Simulation summary

compound, symmetry, system, method, remark, result
clean amorphous InGaZnO₄ surface, -, "C atom (bonded to O and W, and to O of the surface) of intact adsorbed W(CO)6, coverage 0.86 per nm²", r2SCAN on r2SCAN+rVV10 geometries, "one small patch, and a learned potential made the glass; a bond of the surface opens", Bader charge on C in the ground state 1.28 e
"SiMe3(OMe) adsorbed on Si0.5Ge0.5(100)-(2×1), with one H on each dimer atom", -, "coverage 0.82 per nm², intact", RPA@PBEsol//r2SCAN+rVV10, not checked against measurements; one random arrangement of the alloy, binding energy to the surface (negative if bound) -0.28 eV
AlH(N(CH3)2) adsorbed on W(110), -, -, optB88-vdW//rev-vdW-DF2, the same calculation in rev-vdW-DF2 missed its lab check, "energy of formation from Al(s), CH₄(g), NH₃(g) and H₂(g) -0.65 eV"
the reaction Ru(CO)4* → Ru(CO)3* + CO* on Ru(0001), -, -, rev-vdW-DF2, this method missed its lab check; it probably has a faster way to split; an earlier saddle may be higher, "activation energy from the adsorbed reactant 0.24 eV; Ea,app (from the gas-phase reactant) -3.94 eV"
gallium mononitride, -, "titanium at an interstitial site, charge +2, spin 1, about C3v symmetry, nucleus: Ti with 6 N at 2.12 to 2.34 Å and 6 Ga at 2.34 to 2.65 Å, part of the defect and with the most spin", hybrid DFT (HSE06), -, N↑ − N↓ in the atom's Voronoi cell 1.450 electrons; local s-channel spin population (PAW-sphere projection) 0.010 electrons; spin-up minus spin-down p occupation in the atom's PAW sphere 0.013 electrons; d contribution to the site's PAW-sphere spin magnetisation 1.412 electrons
anatase titanium(IV) oxide, -, "substitutional iron on the titanium site, charge 0, spin 2, about D2d symmetry, nucleus: O with 3 Ti at 1.88 to 2.01 Å, 4.27 Å from the atom with the most spin, mean of 4 alike", r2SCAN on HSE06 geometries, in a test radical the isotropic part was over 25% off the all-electron value, isotropic part of the ¹⁷O hyperfine tensor -0.13 MHz; anisotropic part b of the ¹⁷O hyperfine interaction (A∥ = a_iso + 2b) -0.27 MHz
NH₂-terminated α-cristobalite SiO₂(101) (4.9 NH₂/nm²), -, "RuO4 adsorbed, 1.63 nm² cell, gas at 10 Pa", transition-state theory on optB88-vdW//r2SCAN+rVV10, "not checked against measurements; the slab has a lower form; the surface is metastable, as it has a lower form", "common logarithm of the fraction of sites occupied by the intact molecule at equilibrium at 250 °C, disregarding reactions -7.7"
a free-standing (-111) film of 6 cation layers cut from monoclinic (P21/c) Hf0.5Zr0.5O2, -, "Hf and Zr in alternate planes, bare, doped with 1 Ti for Hf per 44 Å² cell, dopants in the second cation layer", PBEsol on r2SCAN+rVV10 geometries, the same calculation in r2SCAN+rVV10 missed its lab check, Ti segregation energy relative to the film centre (negative if favourable) 0.022 eV per Ti
B2 LiPd, -, r2SCAN structure, LAK, -, "resistivity–mean free path product, constant-λ approximation 10.8 ×10⁻¹⁶ Ω m²"
Pd on W's site in free-standing monolayer 2H-WS2, -, -, dielectric-dependent range-separated hybrid r2SCAN, an unsure charge correction; such values missed their lab check, (-/2-) level relative to the valence band maximum 3.01 eV; (-/2-) level's depth below the conduction band minimum -0.08 eV; ε(-1/-2) vs. vacuum -3.42 eV
HCOOH* → COOH* + H* on Mo(110) precovered with 5.3 Br/nm², -, 1.12 nm² cell, r2SCAN+rVV10//rev-vdW-DF2, "the same calculation in rev-vdW-DF2 missed its lab check on clean surfaces' barriers; the barrier may be too high, as the path starts above the reactants' lowest state; the layer rearranges into a higher form than its reference, and a lower one may exist; any barrier to entering the layer is left out", "Ea,app (from the gas-phase reactant) -0.83 eV"
polar orthorhombic (Pca21) ZrO₂, -, stress-free, DFT (r2SCAN), not checked against measurements, ⟨ε∞⟩ 5.04
dimerized Si(100)-(2×1) surface saturated with one Cl atom per dimer atom, -, "reaction HfCl4 → HfCl4 (which only trades Cl with the surface, and is left with no bond to it), 1.18 nm² cell, gas at 10 Pa", transition-state theory on ωB97M-V//r2SCAN+rVV10, "r2SCAN+rVV10 missed its lab check on sticking probabilities; a product has no bond to the surface, and might desorb", log10 of the reverse rate constant in s⁻¹ at 250 °C 3.6
surface reaction SiClN(C(CH₃)(NCH₃))(CH₃)(ads) → Me-amd(ads) + SiCl(ads) on NiSi(111) (Ni/Si termination), -, "Me-amd: N,N'-dimethylacetamidinate", harmonic transition-state theory on RPBE//rev-vdW-DF2, "no saddle, as the path falls straight to the products", "log10(k1/s⁻¹), forward step, T = 200 °C 13.0; log10(k1/s⁻¹), forward step, T = 300 °C 13.1; log10(k1/s⁻¹), forward step, T = 400 °C 13.1; common logarithm of the rate constant of the back reaction in s⁻¹ per site, at 300 °C and unit coverages 2.1"
isolated neutral P–Tl atom pair, -, lowest electronic state found, scalar-relativistic r2SCAN, -, ε_HOMO(R = 0.6 Å) -2.46 eV; ε_HOMO(R = 0.7 Å) -3.17 eV; ε_HOMO(R = 0.8 Å) -6.03 eV; ε_HOMO(R = 0.9 Å) -7.56 eV; ε_HOMO(R = 1 Å) -7.02 eV; ε_HOMO(R = 1.1 Å) -6.70 eV
adsorbed AlBr₃ on bare Cu(111), -, "coverage 1.14 per nm², intact", rev-vdW-DF2, -, shortest adsorbate–surface Al–Cu distance 2.44 Å
"NH₂/NH-terminated β-Si₃N₄(0001) (6.0 and 6.0 nm⁻², respectively)", -, "etch step (*N)2(*NH)SiF + H(g) → (*N)2SiF• + *NH2 (H• breaking the Si-N back bond (to *NH), from the N side), 1.50 nm² cell", r2SCAN+rVV10, -, zero-point energy correction to the pre-reaction adsorption energy 0.04 eV
Si-O bond breaking by NH₃(aq) in SiO₂ modeled as a Si(OSiH₃)(OH)₂-OSiH₃ cluster, -, "3 further explicit waters, etchant at 1 mol/L, associative path", ωB97M-V/SMD//B3LYP-D4, this method missed its lab check, "Δ‡G at 25 °C (greatest increase from the reactants or any preceding local minimum) 121.9 kJ/mol; log10 of the Eyring rate constant per bond (s⁻¹) at 25 °C and 1 M etchant -8.6; common logarithm of the per-bond second-order rate constant k2 in L mol⁻¹ s⁻¹ (Eyring theory, 25 °C, infinite dilution) -8.6"
"disordered RuO2 layer on Ru(0001), with 3.8 OH per nm² (a model of ruthenium's native oxide)", -, "reaction [C4H9S]* + Ru(tmm)(CO)3 → [C4H9S]Ru(tmm)(CO)2* + CO (Ru(tmm)(CO)3 = tricarbonyl(trimethylenemethane)ruthenium) at a full inhibitor layer of butanethiol (bound by BuSH + OH* → C4H9S* + H2O; 3.8 per nm²), 1.57 nm² cell, gas at 10 Pa", transition-state theory on rev-vdW-DF2//r2SCAN+rVV10, not checked against measurements; its electronic state is in doubt; one patch of a glass that a learned potential made; with estimated vibrations, "log10 of the net rate per site in s⁻¹ at 150 °C, ignoring competing reactions -18.5; log10 of the net rate per site in s⁻¹ at 250 °C, ignoring competing reactions -15.2; log10 of the net rate per site in s⁻¹ at 350 °C, ignoring competing reactions -12.9"
adsorbate layer of CH₃C on CoSi₂(111) with Si termination, -, 1.12 nm² cell, optB88-vdW//rev-vdW-DF2, not checked against measurements, "E_form per adsorbate (mean, 0.9 nm⁻², reference states CH₄(g), H₂(g)) 2.40 eV"
monoclinic hafnium(IV) oxide, "P2₁/c, #14", "tantalum at an interstitial site, charge -2, spin 1/2, about C1 symmetry, nucleus: Hf with 7 O at 2.11 to 2.27 Å, 3.23 Å from the atom with the most spin", hybrid DFT (HSE06), this charge is never the stable one, N↑ − N↓ in the atom's Voronoi cell 0.093 electrons; local s-channel spin population (PAW-sphere projection) 0.001 electrons; spin-up minus spin-down p occupation in the atom's PAW sphere 0.002 electrons; d contribution to the site's PAW-sphere spin magnetisation 0.070 electrons
amorphous In-Zn oxide (In:Zn = 1:1), -, "Zn atom (neighbours O at 1.98, 2.00, 2.01, 2.08 and 2.47 Å; H at 1.70 Å; nearest metal Zn at 2.89 Å; 1.7 Å from the defect) at interstitial H (charge 0; as H on metal; nearest metals Zn at 1.7 Å, In at 2.1 Å, In at 2.4 Å, In at 3.0 Å and In at 3.3 Å)", DFT (r2SCAN), a learned potential made the glass; the structure isn't a minimum in HSE06; the isotropic part lacks core polarization; this form is never the stable one in HSE06, zinc-67 isotropic hyperfine constant -65.1 MHz; smallest-magnitude principal value of the ⁶⁷Zn hyperfine tensor -50.5 MHz; intermediate-magnitude principal value of the ⁶⁷Zn hyperfine tensor -57.7 MHz; ⁶⁷Zn hyperfine coupling Azz (largest-magnitude principal value) -87.0 MHz
gaseous PBr⁻, -, anion of: phosphorus monobromide, ωB97M-V//ωB97X-D3(BJ), -, ground-state spin multiplicity (2S + 1) 2
gas-phase dissociation Si(NMe2)3(OEt) → Si(NMe2)2(OEt) + NMe2, -, -, PBE0-D3(BJ)//ωB97X-D3(BJ), not checked against measurements, "bond strength (BDE, 0 K) 4.05 eV"
the gas-phase dissociative ionization e⁻ + HfCl(OMe) → HfCl⁺ + OCH3 + 2 e⁻, -, -, PBE0-D3(BJ)//ωB97X-D3(BJ), not checked against measurements; the spin-orbit correction may lower a closed shell slightly too much, 0 K thermochemical limit for the reaction 12.07 eV
4H-carborundum, "P6₃mc, #186", "substitutional boron on the silicon site neighboring the carbon self-interstitial, 4H polytype, charge 0, Cs symmetry, local vibrational mode: the 4th highest of 5, mostly of atoms other than the defect's C and B, in a phonon gap", DFT (r2SCAN), "its lab check passed, but had no case like this", ¹²C→¹³C isotope shift of the harmonic frequency for one C atom 1.52 Å from the defect's C -15.2 cm⁻¹
dissociation of gaseous W(NH₂)₂⁻ into W(NH₂) and NH₂⁻, -, -, ωB97M-V//ωB97X-D3(BJ), not checked against measurements; a ground state's spin is unsure, D(0 K) 4.00 eV
gas-phase reaction NiI → Ni + I, -, -, a collision-limit estimate on CCSD(T)//PBE0-D3(BJ), not checked against measurements; spin-orbit coupling is treated only roughly; a ground state's spin is unsure, "upper-bound log10 k(p→∞) at 200 °C, with k in s⁻¹ -14.0; upper-bound log10 k(p→∞) at 300 °C, with k in s⁻¹ -9.0; upper-bound log10 k(p→∞) at 400 °C, with k in s⁻¹ -5.4"
amorphous In-Ga-Zn-O (In:Ga:Zn = 5:1:3), -, "Zn atom (bonded to 4 O at 1.92 to 2.10 Å), defect-free, quenched sample 2", HSE06 on r2SCAN geometries, such values missed their lab check; a learned potential made the glass, ⁶⁷Zn C_Q 25.3 MHz
amorphous In-Ga-Zn-O (In:Ga:Zn = 1:4:1), -, "O atom (bonded to 1 In, 2 Ga and 1 Zn; 3.00 Å from the defect) at an O vacancy (charge 0; the missing O was bonded to 1 In and 2 Ga; nearest metals Ga at 1.6 Å, Ga at 1.7 Å, In at 2.0 Å, Ga at 3.0 Å and Ga at 3.3 Å)", LAK on r2SCAN geometries, such values missed their lab check; a learned potential made the glass, electric quadrupole coupling constant C_Q of the O-17 nucleus -3.12 MHz
an isolated pair of neutral N and Cr atoms, -, "lowest electronic state found, relative to the separate atoms", scalar-relativistic MP2, not checked against measurements, interaction energy at a separation of 1.4 Å -2.391 eV
a-GaZnO (Ga:Zn = 1:1), -, "Zn atom (bonded to 4 O; 2.90 Å from the defect) at an O vacancy holding one H (charge -1; as H on metal; the missing O was bonded to 2 Ga and 2 Zn; nearest metals Ga at 1.5 Å, Ga at 1.6 Å, Zn at 1.9 Å, Zn at 2.4 Å and Zn at 2.9 Å)", LAK on r2SCAN geometries, "such values missed their lab check; a learned potential made the glass; metals trap two of the electrons, and in HSE06 such forms are almost never as stable as charge +1", ⁶⁷Zn C_Q 23.5 MHz